Computed values

Q: What does PBE0-D3(BJ) give for the gas-phase reaction BaH2 → BaH + H (remark: not checked against measurements)?
A: The enthalpy of bond dissociation at 298 K is 231.2 kJ/mol and the entropy of reaction at 298 K and 1 bar is 93 J/(mol K).

Q: What does PBE0-D3(BJ) give for the gas-phase reaction Zn(acac)2(OH2) → Zn(acac)2 + H2O (acac: acetylacetonato) (remark: not checked against measurements; a ligand is only loosely held)?
A: The enthalpy of bond dissociation at 298 K is 22.9 kJ/mol and the entropy of reaction at 298 K and 1 bar is 121 J/(mol K).

Task: estimate the r2SCAN-D4//PBE0-D3(BJ) result for the gas-phase reaction TiMe(OMe)3 → TiMe(OMe)2 + OMe (remark: not checked against measurements).
Answer: enthalpy of bond dissociation at 298 K 423.8 kJ/mol

Q: What does ωB97M-V//PBE0-D3(BJ) give for the gas-phase reaction B(NEtMe)3 → B(NEtMe)2 + NEtMe (remark: not checked against measurements)?
A: The enthalpy of bond dissociation at 298 K is 460.7 kJ/mol, the reaction free energy at 298 K and 1 bar is 394 kJ/mol, the reaction free energy at 500 K and 1 bar is 348 kJ/mol and the reaction free energy at 700 K and 1 bar is 303 kJ/mol.

Task: estimate the PBE0-D3(BJ) result for the gas-phase reaction NbCl4 → NbCl3 + Cl (remark: not checked against measurements).
Answer: enthalpy of bond dissociation at 298 K 402.4 kJ/mol and entropy of reaction at 298 K and 1 bar 142 J/(mol K)

Task: estimate the ωB97M(2)//PBE0-D3(BJ) result for the gas-phase reaction BH2(SiMe3) → BH2 + SiMe3 (remark: not checked against measurements).
Answer: enthalpy of bond dissociation at 298 K 363.9 kJ/mol

Q: What does ωB97M(2)//PBE0-D3(BJ) give for the gas-phase reaction GaMe3(CO) → GaMe3 + CO (remark: this method missed its lab check)?
A: The enthalpy of bond dissociation at 298 K is 16.5 kJ/mol.

Task: estimate the r2SCAN-D4//PBE0-D3(BJ) result for the gas-phase reaction Co(guan)3 → Co(guan)2 + guan (guan: N,N'-diisopropyl-2-dimethylamidoguanidinato) (remark: not checked against measurements; the functionals disagree widely; a ground state's spin is unsure).
Answer: enthalpy of bond dissociation at 298 K 156.4 kJ/mol

Task: estimate the CCSD(T)//PBE0-D3(BJ) result for the gas-phase reaction CoCp(C2H4)2 → CoCp(C2H4) + C2H4 (remark: a large T1 diagnostic).
Answer: enthalpy of bond dissociation at 298 K 118.6 kJ/mol

Task: estimate the CCSD(T)//PBE0-D3(BJ) result for the gas-phase reaction SbMe2(NMe2) → SbMe2 + NMe2 (remark: not checked against measurements).
Answer: enthalpy of bond dissociation at 298 K 225.6 kJ/mol

Q: What does PBE0-D3(BJ) give for the gas-phase reaction In(iPr)Cl2 → InCl2 + iPr (remark: not checked against measurements)?
A: The enthalpy of bond dissociation at 298 K is 214.0 kJ/mol and the entropy of reaction at 298 K and 1 bar is 182 J/(mol K).

Q: What does r2SCAN-D4//PBE0-D3(BJ) give for the gas-phase reaction Ta(NEt)(OiPr)3 → Ta(NEt)(OiPr)2 + OiPr (remark: not checked against measurements)?
A: The enthalpy of bond dissociation at 298 K is 468.1 kJ/mol.

Q: What does CCSD(T)//PBE0-D3(BJ) give for the gas-phase reaction CoBr2 → CoBr + Br (remark: a large T1 diagnostic)?
A: The enthalpy of bond dissociation at 298 K is 370.0 kJ/mol.

Task: estimate the r2SCAN-D4//PBE0-D3(BJ) result for the gas-phase reaction Cu(hfac)2(thf) → Cu(hfac)2 + THF (hfac: hexafluoroacetylacetonato, thf: tetrahydrofuran) (remark: this method missed its lab check).
Answer: enthalpy of bond dissociation at 298 K 58.8 kJ/mol

Q: What does ωB97M(2)//PBE0-D3(BJ) give for the gas-phase reaction GeMe2(NH2)2 → GeMe2(NH2) + NH2 (remark: not checked against measurements)?
A: The enthalpy of bond dissociation at 298 K is 373.2 kJ/mol.

Q: What does ωB97M-V//PBE0-D3(BJ) give for the gas-phase reaction NiCl2(OH2) → NiCl2 + H2O (remark: this method missed its lab check)?
A: The enthalpy of bond dissociation at 298 K is 77.3 kJ/mol, the reaction free energy at 298 K and 1 bar is 44 kJ/mol, the reaction free energy at 500 K and 1 bar is 21 kJ/mol and the reaction free energy at 700 K and 1 bar is -1 kJ/mol.

Q: What does r2SCAN-D4//PBE0-D3(BJ) give for the gas-phase reaction NbF5(NH3) → NbF5 + NH3 (remark: not checked against measurements)?
A: The enthalpy of bond dissociation at 298 K is 113.7 kJ/mol.

Task: estimate the PBE0-D3(BJ) result for the gas-phase reaction SnCl3(NEtMe) → SnCl2(NEtMe) + Cl.
Answer: enthalpy of bond dissociation at 298 K 317.6 kJ/mol and entropy of reaction at 298 K and 1 bar 152 J/(mol K)

Q: What does PBE0-D3(BJ) give for the gas-phase reaction Ga(allyl) → Ga + allyl (remark: not checked against measurements)?
A: The enthalpy of bond dissociation at 298 K is 218.0 kJ/mol and the entropy of reaction at 298 K and 1 bar is 119 J/(mol K).

Q: What does ωB97M-V//PBE0-D3(BJ) give for the gas-phase reaction SeFCl → SeCl + F?
A: The enthalpy of bond dissociation at 298 K is 327.3 kJ/mol, the reaction free energy at 298 K and 1 bar is 293 kJ/mol, the reaction free energy at 500 K and 1 bar is 269 kJ/mol and the reaction free energy at 700 K and 1 bar is 245 kJ/mol.

Task: estimate the PBE0-D3(BJ) result for the gas-phase reaction Ni(C2H4)(CO)3 → Ni(CO)3 + C2H4 (remark: this method missed its lab check).
Answer: enthalpy of bond dissociation at 298 K 69.2 kJ/mol and entropy of reaction at 298 K and 1 bar 146 J/(mol K)

Task: estimate the ωB97M(2)//PBE0-D3(BJ) result for the gas-phase reaction GeMe2(OMe)2 → GeMe(OMe)2 + Me.
Answer: enthalpy of bond dissociation at 298 K 345.3 kJ/mol

Task: estimate the PBE0-D3(BJ) result for the gas-phase reaction Te(SH)2 → Te(SH) + SH (remark: not checked against measurements).
Answer: enthalpy of bond dissociation at 298 K 221.0 kJ/mol and entropy of reaction at 298 K and 1 bar 147 J/(mol K)

Q: What does PBE0-D3(BJ) give for the gas-phase reaction Zr(OH)2 → Zr(OH) + OH (remark: not checked against measurements; a ground state's spin is unsure)?
A: The enthalpy of bond dissociation at 298 K is 531.2 kJ/mol and the entropy of reaction at 298 K and 1 bar is 139 J/(mol K).